At the transition-state theory on r2SCAN+rVV10 with PBEsol's prefactor level, a Sb adatom on Ru(10-10) (remark: this method missed its lab check on barriers; the slab's magnetism may be an artefact; the prefactor is assumed, and may be tenfold off) shows a site-to-site jump frequency per path along the easiest direction at 25 °C of 86000 s⁻¹, a site-to-site jump frequency per path along the easiest direction at 100 °C of 2.6e+06 s⁻¹, a site-to-site jump frequency per path along the easiest direction at 250 °C of 1.3e+08 s⁻¹ and a site-to-site jump frequency per path along the easiest direction at 400 °C of 1.1e+09 s⁻¹.
According to transition-state theory on RPBE with PBEsol's prefactor, a H adatom on Pd(111) (remark: the same calculation in r2SCAN+rVV10 missed its lab check on barriers; the slab's magnetism may be an artefact; only a scale, as the barrier is under 3 kT) has a site-to-site jump frequency per path along the easiest direction at 400 °C of 1.1e+12 s⁻¹.
According to transition-state theory on r2SCAN+rVV10 with rev-vdW-DF2's prefactor, a single Pd adatom on bare β-Mo2N(001) (remark: this method missed its lab check on barriers; the slab's magnetism may be an artefact) has a site-to-site jump frequency per path along the easiest direction at 25 °C of 2e-10 s⁻¹, a site-to-site jump frequency per path along the easiest direction at 100 °C of 5.7e-06 s⁻¹, a site-to-site jump frequency per path along the easiest direction at 250 °C of 0.68 s⁻¹ and a site-to-site jump frequency per path along the easiest direction at 400 °C of 450 s⁻¹.
At the transition-state theory on r2SCAN+rVV10 level, a Pt adatom on Ir(100) (remark: this method missed its lab check on barriers) shows a site-to-site jump frequency per path along the easiest direction at 25 °C of 4e-06 s⁻¹, a site-to-site jump frequency per path along the easiest direction at 100 °C of 0.015 s⁻¹, a site-to-site jump frequency per path along the easiest direction at 250 °C of 170 s⁻¹ and a site-to-site jump frequency per path along the easiest direction at 400 °C of 30000 s⁻¹.
At the transition-state theory on rev-vdW-DF2 with r2SCAN+rVV10's prefactor level, a lone Co adatom on bare wurtzite ZnO(10-10) (remark: the same calculation in r2SCAN+rVV10 missed its lab check on barriers; the search for paths was incomplete; a saddle lies slightly off the traced path; functionals disagree on its spin) shows a site-to-site jump frequency per path along the easiest direction at 25 °C of 33000 s⁻¹, a site-to-site jump frequency per path along the easiest direction at 100 °C of 1.3e+06 s⁻¹, a site-to-site jump frequency per path along the easiest direction at 250 °C of 9.2e+07 s⁻¹ and a site-to-site jump frequency per path along the easiest direction at 400 °C of 9.6e+08 s⁻¹.
At the transition-state theory on RPBE with r2SCAN+rVV10's prefactor level, isolated Ir(ads) on biaxially strained Ag(111) (ε = −1.5%, compressive) (remark: not checked against measurements; functionals disagree on its spin; only a scale, as the barrier is under 3 kT) shows a site-to-site jump frequency per path along the easiest direction at 25 °C of 1.1e+11 s⁻¹, a site-to-site jump frequency per path along the easiest direction at 100 °C of 1.9e+11 s⁻¹, a site-to-site jump frequency per path along the easiest direction at 250 °C of 3.6e+11 s⁻¹ and a site-to-site jump frequency per path along the easiest direction at 400 °C of 5e+11 s⁻¹.
According to transition-state theory on PBEsol with r2SCAN+rVV10's prefactor, a Zn adatom on Nb(110) (remark: the same calculation in r2SCAN+rVV10 missed its lab check on barriers; only a scale, as the barrier is under 3 kT) has a site-to-site jump frequency per path along the easiest direction at 400 °C of 8.9e+10 s⁻¹.
According to transition-state theory on r2SCAN+rVV10, a V adatom on Pt(100) (remark: this method missed its lab check on barriers; functionals disagree on its spin) has a site-to-site jump frequency per path along the easiest direction at 25 °C of 3.7e-11 s⁻¹, a site-to-site jump frequency per path along the easiest direction at 100 °C of 1.7e-06 s⁻¹, a site-to-site jump frequency per path along the easiest direction at 250 °C of 0.35 s⁻¹ and a site-to-site jump frequency per path along the easiest direction at 400 °C of 310 s⁻¹.
According to transition-state theory on PBEsol with r2SCAN+rVV10's prefactor, isolated W(ads) on biaxially strained Mo(110) (ε = −3%, compressive) (remark: not checked against measurements) has a site-to-site jump frequency per path along the easiest direction at 25 °C of 2.6 s⁻¹, a site-to-site jump frequency per path along the easiest direction at 100 °C of 620 s⁻¹, a site-to-site jump frequency per path along the easiest direction at 250 °C of 310000 s⁻¹ and a site-to-site jump frequency per path along the easiest direction at 400 °C of 9.9e+06 s⁻¹.
According to transition-state theory on r2SCAN+rVV10, a single H adatom on Rh(100) (remark: this method missed its lab check on barriers; the program warned about an electronic state; only a scale, as the barrier is under 3 kT) has a site-to-site jump frequency per path along the easiest direction at 25 °C of 5.3e+12 s⁻¹, a site-to-site jump frequency per path along the easiest direction at 100 °C of 6.1e+12 s⁻¹, a site-to-site jump frequency per path along the easiest direction at 250 °C of 7.5e+12 s⁻¹ and a site-to-site jump frequency per path along the easiest direction at 400 °C of 8.7e+12 s⁻¹.
At the transition-state theory on PBEsol with r2SCAN+rVV10's prefactor level, a W adatom on Ta(100) (remark: the same calculation in r2SCAN+rVV10 missed its lab check on barriers) shows a site-to-site jump frequency per path along the easiest direction at 25 °C of 4.7e-15 s⁻¹, a site-to-site jump frequency per path along the easiest direction at 100 °C of 1.1e-09 s⁻¹, a site-to-site jump frequency per path along the easiest direction at 250 °C of 0.0016 s⁻¹ and a site-to-site jump frequency per path along the easiest direction at 400 °C of 3.9 s⁻¹.
According to transition-state theory on r2SCAN+rVV10, a Cr adatom on Cu(100) (remark: this method missed its lab check on barriers) has a site-to-site jump frequency per path along the easiest direction at 25 °C of 1.7e+06 s⁻¹, a site-to-site jump frequency per path along the easiest direction at 100 °C of 3.1e+07 s⁻¹, a site-to-site jump frequency per path along the easiest direction at 250 °C of 8.5e+08 s⁻¹ and a site-to-site jump frequency per path along the easiest direction at 400 °C of 5.3e+09 s⁻¹.
At the transition-state theory on r2SCAN+rVV10 level, a Si adatom on Au(111) (remark: this method missed its lab check on barriers) shows a site-to-site jump frequency per path along the easiest direction at 25 °C of 1.8e+09 s⁻¹, a site-to-site jump frequency per path along the easiest direction at 100 °C of 8.9e+09 s⁻¹, a site-to-site jump frequency per path along the easiest direction at 250 °C of 5.5e+10 s⁻¹ and a site-to-site jump frequency per path along the easiest direction at 400 °C of 1.5e+11 s⁻¹.
At the transition-state theory on rev-vdW-DF2 level, a single N adatom on bare α-quartz SiO2(0001), closed by siloxane bridges (remark: the same calculation in r2SCAN+rVV10 missed its lab check on barriers; the adatom is metastable, as it's lower once it enters or rearranges the surface; the prefactor is assumed, and may be tenfold off; only a scale, as the barrier is under 3 kT) shows a site-to-site jump frequency per path along the easiest direction at 25 °C of 4e+12 s⁻¹, a site-to-site jump frequency per path along the easiest direction at 100 °C of 5.5e+12 s⁻¹, a site-to-site jump frequency per path along the easiest direction at 250 °C of 8.5e+12 s⁻¹ and a site-to-site jump frequency per path along the easiest direction at 400 °C of 1.2e+13 s⁻¹.
At the transition-state theory on HSE06//r2SCAN+rVV10 with r2SCAN+rVV10's prefactor level, a single Ag adatom on bare InP(110) (remark: the same calculation in r2SCAN+rVV10 missed its lab check on barriers) shows a site-to-site jump frequency per path along the easiest direction at 25 °C of 2.7e+07 s⁻¹, a site-to-site jump frequency per path along the easiest direction at 100 °C of 2.4e+08 s⁻¹, a site-to-site jump frequency per path along the easiest direction at 250 °C of 2.8e+09 s⁻¹ and a site-to-site jump frequency per path along the easiest direction at 400 °C of 1.1e+10 s⁻¹.
At the transition-state theory on HSE06//r2SCAN+rVV10 with r2SCAN+rVV10's prefactor level, a single Au adatom on 1L-MoTe<sub>2</sub> (remark: the same calculation in r2SCAN+rVV10 missed its lab check on barriers) shows a site-to-site jump frequency per path along the easiest direction at 25 °C of 6.7e+09 s⁻¹, a site-to-site jump frequency per path along the easiest direction at 100 °C of 2e+10 s⁻¹ and a site-to-site jump frequency per path along the easiest direction at 250 °C of 7e+10 s⁻¹.